First-principles data

1. ZB indium(III) phosphide, point defect Ir_In, most stable geometry for each charge state: DD-r2SCAN (remark: the spin is unsure) principal value of the isotropic elastic dipole tensor, P, for q = -1 and EF = E_VBM (positive = expansive) -6.7 eV